Computed values

compound; space group; method; min. In–1NN distance [Å]; maximum first-shell bond length around indium [Å]
ordered Al₀.₅In₀.₅P₀.₂₅As₀.₂₅Sb₀.₅; No. 8; HSE06 hybrid DFT; 2.557; 2.814